Computed values

Crystal	Space group	System	Theory	Remark	Result
La2Mo2O9	P1	-	r²SCAN	signs depend on the cell's orientation	ions' part of the Pockels coefficient (r11) -6.32 pm/V; ions' part of the Pockels coefficient (r43) -2.85 pm/V; ions' part of the Pockels coefficient (r31) -2.38 pm/V; ions' part of the Pockels coefficient (r13) 1.81 pm/V; ions' part of the Pockels coefficient (r22) -1.65 pm/V; ions' part of the Pockels coefficient (r42) 1.58 pm/V
Na6MnTe4	P63mc	-	r²SCAN+rVV10	-	vibrational free energy (50 K) 20 meV/atom; vibrational free energy (100 K) 14 meV/atom; vibrational free energy (200 K) -14 meV/atom; vibrational free energy (298 K) -53 meV/atom; vibrational free energy (600 K) -217 meV/atom; vibrational free energy (1000 K) -494 meV/atom
KNdPdO3	C2/m	-	r²SCAN	without LO-TO splitting	highest zone-center phonon 647 cm⁻¹
NbO2I	Pnma	calculated at 600 K	r²SCAN+rVV10	-	frequency below which heat is carried (50%) 69 cm-1; frequency below which heat is carried (90%) 683 cm-1